DFT results

| Formula | Symmetry | System | Method | Result |
|---|---|---|---|---|
| stannite CdCu₂GeS₄ | - | - | r²SCAN | explicit (electron-phonon) part of the temperature derivative of the energy gap at 300 K -0.14 meV/K; band gap ZPR at fixed lattice parameters -53 meV; constant-volume vibrational band-gap renormalisation at 300 K -76 meV |
| AuBiO₃ | Pbcm | - | r²SCAN | ⟨ħω_LO⟩ 34 meV |
| LaYV2O8 | I-4m2 | at 300 K | r²SCAN | median mean free path Λ of thermal energy carriers 28 nm; median phonon group velocity (heat-carrying modes) 3.5 km/s; median τ of heat-carrying phonons 7.0 ps |
| LiV(PO4)F | P-1 | - | HSE06 | ion-clamped dielectric constant 2.94; index of refraction 1.71; linear birefringence 0.116; optical reflectivity at photon energies below E_g 0.069; high-frequency polarizability α_∞ 8.18 Å³ per formula unit |